Within r2SCAN on HSE06 geometries, a silicon atom occupying a nitrogen lattice site in wurtzite AlN [P63mc] (charge +1, spin 1, about Cs symmetry, nucleus: Al with 4 N at 1.86 to 2.27 Å and 1 Si at 2.41 Å, 2.41 Å from the atom with the most spin) is found to have an e²qQ/h of ²⁷Al of 14.2 MHz and a N↑ − N↓ in the atom's Voronoi cell of 0.105 electrons. C on Al's site next to interstitial H in alpha-Al2O3 [R-3c] (charge -1, spin 1/2, about C1 symmetry, nucleus: Al with 6 O at 1.84 to 2.13 Å, 3.08 Å from the atom with the most spin) was studied in PBEsol on HSE06 geometries (remark: this charge is never the stable one), where its e²qQ/h of ²⁷Al equals 4.99 MHz and its N↑ − N↓ in the atom's Voronoi cell equals 0.006 electrons.